First-principles data

[PBEsol (partly with r2SCAN force constants) + T-matrix and Boltzmann transport] bixbyite indium oxide (Ia-3), interstitial phosphorus (P_i), q = +5, defect density 1×10²⁰ cm⁻³, without phonon-carrier scattering (remark: the same calculation in r2SCAN missed its lab check on dopants that give free carriers; the defect's scattering is probably a little low; rough, as an atom is too loosely held to be harmonic): mean phonon-defect scattering rate τ⁻¹ at a frequency of 0.5 THz = 16 ns⁻¹, mean phonon-defect scattering rate τ⁻¹ at a frequency of 1 THz = 220 ns⁻¹, mean phonon-defect scattering rate τ⁻¹ at a frequency of 1.5 THz = 190 ns⁻¹, mean phonon-defect scattering rate τ⁻¹ at a frequency of 2 THz = 240 ns⁻¹, mean phonon-defect scattering rate τ⁻¹ at a frequency of 3 THz = 220 ns⁻¹, mean phonon-defect scattering rate τ⁻¹ at a frequency of 4 THz = 210 ns⁻¹
[harmonic transition-state theory on rev-vdW-DF2] elementary step CH3C(O)CHCCH2* → CH3CCHCCH2* + O* on the Al/Cu-terminated η2-CuAl(001) surface, with cell axes ordered b < c < a (remark: this method missed its lab check on barriers; the surface itself rearranges): log10 of the rate constant of the forward reaction in s⁻¹ at 200 °C = 3.9, log10 of the rate constant of the forward reaction in s⁻¹ at 300 °C = 5.3, log10 of the rate constant of the forward reaction in s⁻¹ at 400 °C = 6.4, log10 of the reverse reaction rate per site in s⁻¹ at unit coverages and 300 °C = 2.0, base-10 logarithm of the reactive sticking coefficient at 300 °C = 0.0
[harmonic transition-state theory on RPBE//rev-vdW-DF2] the reaction Ru(acac)3* → Ru(CH3C(O)CHC(CH2)O)(acac)2* + H* on Ru(10-15) precovered with 4.1 CH3 per nm², 1.69 nm² cell, acac: acetylacetonate (remark: any barrier to entering the layer is left out; may be too fast, as any rise to the separated fragments isn't counted): log10 of the reactive sticking coefficient at 300 °C, neglecting site blocking by the layer = -36.9
[rev-vdW-DF2//r2SCAN+rVV10] atomic N adsorbed on hydroxylated tetragonal SrTiO3(001), SrO-ended, with 3.3 OH that bridge two Sr and 3.3 lattice OH per nm², θ = 0.83 nm⁻² (remark: not checked against measurements; the real surface's reconstruction is left out; the surface is metastable, as it has a lower form; a bond of the surface opens): E_ad (negative values indicate attraction to the surface) = -2.20 eV, adsorption energy referenced to half a gas-phase N2 molecule = 2.96 eV
[r²SCAN] C replacing O, plus added H, near the interface of an amorphous SiO2 layer on amorphous InGaZnO4, 4.0 Å into the a-InGaZnO4 from interface 1 (remark: one site in one model; includes a wider rearrangement of the stack; an unsure charge correction; the passivant doesn't stay bonded at the defect; its depth differs with its charge; not checked against measurements): E_b(H) at constant q = +6 (vs. free H atom, E_b > 0 means bound) = 1.99 eV, E_b(H) at constant q = +5 (vs. free H atom, E_b > 0 means bound) = 5.07 eV
[PBEsol ΔSCF on HSE06 geometries] ZrO2 on SiO2/Si(001), Si atom (bonded to 3 Si at 2.35 to 2.42 Å; 0.0 Å from the defect's centre; 0.4 Å into the Si from the Si/SiO2 interface at the channel's lower face) at a Si dangling bond (backed by three Si) (charge -1; 0.4 Å into the Si from the Si/SiO2 interface at the channel's lower face) in a stack (remark: atoms' shifts narrowly missed their lab check; one small model of the interface; the frozen core made Si's shifts 12% too large in test molecules): ΔE_B(Si 2p) referenced to the mean E_B inside the Si without the defect = -1.17 eV, Si 2p binding energy shift due to initial-state effects, relative to the line averaged over the silicon interior before the defect is introduced = -1.13 eV, final-state contribution to the Si 2p core-level shift relative to the mean line inside defect-free Si = -0.04 eV
[DD-RSH-CAM] GaAl3P4 (gallium aluminum phosphide) (P-43m), substitutional manganese impurity at the gallium site (Mn_Ga), alloy with ordered site occupancies (remark: a charge may not be stable; this method missed its lab check on levels): full width at half maximum of the emission band at 300 K for electron capture at charge 0 = 0.26 eV
[r²SCAN] bcc W Σ9 (114)[1-10] symmetrical tilt grain boundary containing Ti, W-site substitution, solute areal density 4.69 nm⁻²: minimum Ti–W separation = 2.72 angstrom, net Bader charge of the Ti solute atom = 1.39 e, extra boundary-normal displacement of the grains compared with the clean boundary (positive = expansion) = 0.02 angstrom
[rev-vdW-DF2] the reaction CH3CCH2* → CH2CCH2* + H* on Hf/N-terminated HfN(100) (remark: this method missed its lab check): forward activation barrier from the adsorbed reactant = 0.89 eV
[r²SCAN] hexagonal lanthanum oxide, complex formed by a substitutional aluminum impurity at the lanthanum site and a substitutional strontium impurity at the lanthanum site (Al_La–Sr_La), charge -1, C1 but nearly Cs symmetry, atom: the defect's Al, with 4 O as neighbours: Einstein wavenumber ν̃_E in the stiffest direction with the remaining atoms held fixed = 509 cm^-1, Einstein wavenumber along the intermediate principal axis (all other atoms fixed) = 497 cm^-1, Einstein wavenumber along the softest principal axis (all other atoms fixed) = 459 cm^-1
[HSE06 on r2SCAN geometries] C (Fd-3m), interstitial H at the Lomer edge dislocation, Burgers vector 1/2⟨110⟩, line along ⟨110⟩, glide plane (001), core structure: 5/7 ring, one defect per 10.1 Å of line (remark: not checked against measurements; the crystal between the cell's cores is strongly sheared): most stable charge state at the dislocation core with the Fermi level at mid-gap = 0.00 e, stable q (bulk site, E_F − E_V = E_g/2) = 0.00 e, core-site defect level (+1/0) above bulk E_v = 0.65 eV, core-site defect level (0/-1) above bulk E_v = 3.05 eV, bulk defect level (+1/0) above E_v = 1.55 eV, bulk defect level (0/-1) above E_v = 3.97 eV
[HSE06 on r2SCAN geometries] a-GaZnO (Ga:Zn = 5:1), Ga atom (bonded to 4 O at 1.81 to 1.86 Å), defect-free, melt-quenched sample 7 (remark: such values missed their lab check; a learned potential made the glass): gallium-71 quadrupolar coupling C_Q = 9.3 MHz
[r²SCAN] Cu2Al3 intermetallic (P-3m1), free-standing [2-1-10] NW (diameter 0.74 nm), wire stoichiometry Al7Cu5, 12-atom 1D unit cell, axial current, 300 K, resolved by projection on spheres around the atoms (remark: partly reconstructed from the ideal cut): fraction of the ballistic conductance carried by undercoordinated atoms = 85.0 %
[HSE06 on r2SCAN+rVV10 geometries] magnesium and molybdenum co-doped HfO2, monoclinic P21/c polymorph, 3.12% and 3.12% of cation sites respectively, 0 GPa, Hf30MgMoO64 quasirandom supercell, single configuration (remark: not checked against measurements): highest occupied state relative to that of the ferroelectric Pca2_1 phase (anion alignment) = 0.01 eV, conduction band minimum relative to that of the polar Pca21 phase (aligned at the anions) = -0.10 eV
[r2SCAN+rVV10] hydrogenated amorphous SiCN with 21 atomic percent hydrogen (simulated as Si46N32C26H28), reaction Si-C + H2 → Si-H + H-C of one molecule with one Si-C bond, single representative site, Si-C length 1.91 Å, attacked Si coordination 2 N + 2 C, leaving C coordination 1 H + 3 Si, angles at C of 97, 112 and 127 deg to the bond, intact molecule beside it (remark: the glass is a bond-switching model): distance between the attacked Si and the leaving C = 1.91 angstrom, d(Si–H) between the attacked atom and the attacking atom from the molecule = 4.17 angstrom, d(H_attacking–H_transferred) = 0.75 angstrom, C···H distance (leaving atom to transferred atom) = 5.08 angstrom
[HSE] monoclinic HfO2 of space group P21/c doped with Al at a 3.12% cation-site fraction and H at a 1.56% anion-site fraction, 0 GPa, Hf31AlO63H quasirandom supercell, single configuration (remark: not checked against measurements): direction-averaged optical permittivity = 4.23
[transition-state theory on r2SCAN+rVV10] single Ni adatom at a square-microfacet (A-type) step on the Cu(111) surface (remark: this method missed its lab check on barriers): single-path rate of adatom descent at the step via the hopping mechanism at 25 °C = 38 s⁻¹, single-path rate of adatom descent at the step via the hopping mechanism at 100 °C = 5700 s⁻¹, single-path rate of adatom descent at the step via the hopping mechanism at 250 °C = 1.7e+06 s⁻¹, single-path rate of adatom descent at the step via the hopping mechanism at 400 °C = 4e+07 s⁻¹
[HSE06 on r2SCAN geometries] amorphous InGaZnO_x (In/Ga/Zn molar ratio 1/3/2), Zn atom (bonded to 4 O; 3.82 Å from the defect) at an O vacancy (charge 0; the missing O was bonded to 2 Ga and 2 Zn; nearest metals Zn at 1.5 Å, Ga at 1.5 Å, Zn at 2.3 Å, Ga at 2.3 Å and Ga at 3.5 Å) (remark: such values missed their lab check; a learned potential made the glass): C_Q (e²qQ/h) of ⁶⁷Zn = 39.2 MHz
[PBEsol ΔSCF on r2SCAN+rVV10 geometries] surface-hydroxylated m-ZrO2(-111) (4.5 OH_br/nm²), N atom (in C6H18N3Ti; bonded to 2 C and Ti) of the adsorbed product of the step O-H* + Ti(NMe2)4 → O-Ti(NMe2)3* + HNMe2, θ = 0.75 nm⁻² (remark: not checked against measurements; the product may have lower forms): N 1s core-level shift (CLS) referenced to N bonded to 2 C and Ti in a free Ti(NMe2)4 molecule = -0.55 eV
[HSE06-D3(BJ)//r2SCAN+rVV10] amorphous Si3N4 slab bearing 4.3 NH2 and 4.3 NH per square nanometer of surface, etch step (*N)2SiF2 + HF(g) + NH3(g) → (*N)SiF3 + *NH + NH3(g) (HF breaking the Si-N back bond, with NH3 as the proton's relay; once the site has reacted with 1 HF), central Si with r(Si–F) = 1.59, 1.60 Å and r(Si–N) = 1.71, 1.73 Å before reaction, scissile bond 1.71 Å, A_cell = 1.16 nm² (remark: its edge-sharing tetrahedra may be unusually reactive; one patch of a glass that a learned potential made; one site of one small amorphous model; the surface is metastable, as it has a lower form): computed post-step slab gap (thin slab, incl. surface states, free of gaseous products) = 4.60 eV, highest occupied eigenvalue of the reacted slab, referenced to the vacuum level, with no gas-phase products present = -5.59 eV, slab LUMO energy vs. vacuum after reaction, with any gas-phase product removed = -0.99 eV
[optB88-vdW//rev-vdW-DF2] iridium (100) surface with adsorbed CH, A = 1.19 nm²: integral formation energy per adsorbate at 10.1 nm⁻², CH4(g)/H2(g) references = 0.79 eV, integral formation energy per adsorbate at 11.8 nm⁻², CH4(g)/H2(g) references = 0.96 eV, integral formation energy per adsorbate at 13.4 nm⁻², CH4(g)/H2(g) references = 1.11 eV
[r2SCAN on HSE06 geometries] wurtzite gallium nitride, complex formed by a substitutional lithium impurity at the gallium site and a substitutional phosphorus impurity at the nitrogen site (Li_Ga–P_N), charge +1, spin 1/2, about C1 symmetry, nucleus: Ga with 3 N at 1.88 to 1.90 Å, 2.94 Å from the atom with the most spin (remark: this charge is never the stable one): nuclear quadrupole coupling constant (NQCC) of gallium-69 = 89.7 MHz, atomic spin population (Voronoi partitioning) = 0.032 electrons
[spin-polarized r2SCAN+rVV10 on geometries relaxed without spin] a shorted capacitor of tetragonal (P4mm) PbZr0.5Ti0.5O3 (001) between Ni-ended NiAl(001) electrodes, 16 cation planes thick, ending in (Zr,Ti)O2 below and PbO above, ordered alloy, CsCl-type NiAl strained to fit the film, abrupt single-domain model (remark: not checked against measurements): ΔE (P_up state minus P_down state) = -0.70 J/m^2
[HSE06 ΔSCF on r2SCAN+rVV10 geometries] a-SiO2 with OH coverage of 4.1 nm⁻², C atom (in a molecule with no bond to the surface; bonded to H and 2 C; one of 5 alike) of intact adsorbed SiPh(OMe)3, θ = 0.69 nm⁻² (remark: not checked against measurements; one small patch, and a learned potential made the glass; the surface is metastable, as it has a lower form): core-level C 1s binding-energy shift (relative to C bonded to H and 2 C in gaseous SiPh(OMe)3, a mean over 5 such atoms) = -0.54 eV
[r²SCAN] interfacial B in the coincidence cell of Cu(111) on Ta-terminated trigonal Ta2N(0001), 1 solute per 0.72 nm², 13:9 surface unit cell match, twist angle 13.9°, Ta2N strain -1.2% and -1.2% (remark: not checked against measurements; an idealized interface, with no sites tried inside the Ta2N; the conductor would break within itself first): free-surface segregation energy from an interstitial site in bulk Cu (negative if bound), solute on the Cu fracture surface = -0.34 eV
[RPBE] lone Ru adatom on 3% biaxially compressed Pt(111) (remark: the same calculation in r2SCAN+rVV10 missed its lab check on metal adatoms): energy of adsorption from the free atom (negative for stable adsorption) = -3.808 eV
[rev-vdW-DF2] unmodified gold (111), ordered monolayer of C6H6O (R-OH → RO* + ½ H2, R = phenyl), grafting density 4.58 molecules/nm², 2 per simulation cell (remark: not checked against measurements; without the herringbone reconstruction): reaction energy per molecule relative to the uncoated surface and gas-phase molecules (negative = favorable) = 0.45 eV, area-normalized reaction energy with respect to the uncoated substrate and the vapor (negative values favorable) = 2.1 eV/nm², work function of the bare surface = 5.48 eV
[r²SCAN] interstitially incorporated Pd in amorphous TaC, atom relaxed after insertion at the largest voids, unweighted mean over sites (remark: this method missed its lab check; a learned potential made the glass; the glass settled further at some sites; some hops end in hardly any well; single hops understate the barrier to diffusion): minimum migration energy for one hop = 1.68 eV, saddle-point energy of the lowest-barrier hop relative to bulk Pd = 1.28 eV
[DD-PBE0 on HSE06 geometries] 2H-aluminum nitride, complex formed by a substitutional calcium impurity at the aluminum site and a substitutional zinc impurity at the aluminum site (Ca_Al–Zn_Al), charge +1, spin 3/2, about Cs symmetry, nucleus: N with 3 Al at 1.90 to 1.95 Å and 1 Ca at 2.22 Å, with the most spin, mean of 2 alike (remark: a state with opposed spins is lower; the ground state is unsure): isotropic hyperfine parameter A_iso of ¹⁴N = 7.36 MHz, ¹⁴N dipolar HFCC A_dip (A∥ = A_iso + 2A_dip) = 11.7 MHz, ¹⁴N nuclear quadrupole coupling constant = 5.19 MHz, atomic spin population (Voronoi partitioning) = 0.744 electrons
[LAK on r2SCAN geometries] amorphous InGaZnO_x (In/Ga/Zn molar ratio 2/1/3), O atom (bonded to 1 In, 1 Ga and 1 Zn; 3.99 Å from the defect) at an O vacancy holding two H (charge +2; as one H on metal and a hydroxyl; the missing O was bonded to 2 In and 2 Zn; nearest metals In at 2.1 Å, In at 2.2 Å, Zn at 2.6 Å, Zn at 3.1 Å and Zn at 3.2 Å) (remark: such values missed their lab check; a learned potential made the glass): ¹⁷O C_Q = 5.30 MHz
[DD-PBE0 on HSE06 geometries] alpha-alumina (R-3c), complex formed by a substitutional magnesium impurity at the aluminum site and a substitutional silicon impurity at the aluminum site (Mg_Al–Si_Al), charge -1, spin 1/2, about C1 symmetry, nucleus: O with 1 Si at 1.74 Å and 3 Al at 1.87 to 2.12 Å, 1.74 Å from the atom with the most spin (remark: this charge is never the stable one): Fermi contact hyperfine coupling a_iso of ¹⁷O = -102 MHz, axial component of the ¹⁷O hyperfine tensor, (A∥ − A_iso)/2 = -8.33 MHz, ¹⁷O nuclear quadrupole coupling e²Qq/h = -3.11 MHz, atomic spin population (Voronoi partitioning) = 0.055 electrons
[optB88-vdW//rev-vdW-DF2] Si2H6 adsorbed on Co/Si-terminated CoSi(100) precovered with 2.6 acac per nm², 1.56 nm² cell, acac: acetylacetonate (remark: the same calculation in rev-vdW-DF2 missed its lab check on clean surfaces; the surface itself rearranges; the layer rearranges into a higher form than its reference, and a lower one may exist; it may split as it lands; an adsorbed state may be short-lived; the clean surface's cell may differ in width): adsorption energy relative to that on the clean surface (positive = destabilized) = 1.44 eV